First-principles data

| Compound | Case | Functional | Remark | Energy of the transition state relative to the gas-phase reactant [eV] |
|---|---|---|---|---|
| reaction Ru(EtCp)(dmpd)* → Ru(CH3C(CH)CHC(CH2)CH3)(EtCp)* + H* on Ru(0001) precovered with 7.5 CO per nm² | 1.59 nm² cell, dmpd: 2,4-dimethylpentadienyl | optB88-vdW//rev-vdW-DF2 | the same calculation in rev-vdW-DF2 missed its lab check on clean surfaces' barriers; any barrier to entering the layer is left out | -1.18 |
| the reaction Al(CH3)3* → Al(CH3)2* + CH3* on Rh(211) precovered with 5.6 Cl per nm² | 1.07 nm² cell | rev-vdW-DF2 | this method missed its lab check on clean surfaces' barriers; the saddle has no imaginary mode on a rigid slab; the layer rearranges into a higher form than its reference, and a lower one may exist | -1.73 |